First-principles data

bare c-TaN(100) (distorted), (dimethylamino)trimethylsilane adsorbed, A = 1.54 nm² per cell / r2SCAN+rVV10 (remark: a structure isn't fully relaxed; the ideal slab's distortion is peculiar to this cell) / shortest distance from the molecule's N to the surface's Ta 2.46 Å / elongation of the molecule's most stretched Si-N bond on adsorption 5 % / net Bader charge of the adsorbed molecule -0.03 e